formula & symmetry & system & method & strain-induced change in total energy [meV atom⁻¹] & uniaxial stress (tension positive) [GPa] \\
\hline
ilmenite TiFeO$_3$ & R$\bar{3}$ & uniaxial strain ε = +2% along [0001] & SevenNet-0 (machine-learned potential) & 1.624 & 2.417 \\
RuNiGeSi & Pmn2$_1$ & uniaxial strain ε = -1% along [100] & r2SCAN & 0.898 & -2.071 \\